Computed values

AuInSc$_2$ [P4/mmm, no. 123], at 1 GPa by DFT-r2SCAN (remark: doubtful: differences from other cells or methods may come from unequal k-meshes, smearings or other settings; without LO-TO splitting) → highest Γ-point phonon frequency 237 cm-1
GaH$_4$K [F$\bar{4}$3m, no. 216] by DFT-r2SCAN (remark: without LO-TO splitting) → highest Γ-point phonon frequency 1885 cm-1
CuLiSc$_2$Se$_4$ [I$\bar{4}$2m, no. 121], +3.6% shear strain between [100] and [001] by r2SCAN0 → theoretical direct gap E$_g$,dir 3.502 eV
GeTi$_2$ [P$\bar{6}$2m, no. 189] by optB88-vdW → density of states within about 0.2 eV of the Fermi energy 0.656 states/eV per atom
AlN$_3$ScY [P3m1, no. 156], +0.8% uniaxial strain along [1-100] by DFT-PBEsol → wavenumber of the lowest-lying optical phonon at the Brillouin zone centre (negative if imaginary) 144.6 cm-1, average κ$_L$ at 300 K 7.691 W/m-K, κ$_L$ perpendicular to c at 300 K 7.913 W/m-K, lattice thermal conductivity κ$_L$ along c at 300 K 7.246 W/m-K, mean κ$_{lat}$ of the monoisotopic crystal at T = 300 K 7.692 W/m-K
Cu$_2$Na$_2$O$_4$Zr [C2/m, no. 12] by SevenNet-0 (machine-learned potential) → volume per atom 13.5 Å3/atom
ordered In$_{0.25}$Al$_{0.75}$P$_{0.5}$As$_{0.5}$ [R3m, no. 160], at 2 GPa by r2SCAN+D3(BJ) → average high-frequency dielectric constant 8.208, orientationally averaged refractive index in the long-wavelength limit 2.865, optical anisotropy Δn (n$_e$ − n$_o$) 0.027
Ag$_3$AlSn$_2$Sr$_6$ [C2, no. 5] by r2SCAN+D3(BJ)-ATM → density of states within about 0.4 eV of the Fermi energy 0.627 states/eV per atom, Sr$_2$AgAl–Sr$_2$AgSn mixing energy (Amm2 endmembers as reference) -4.915 meV/atom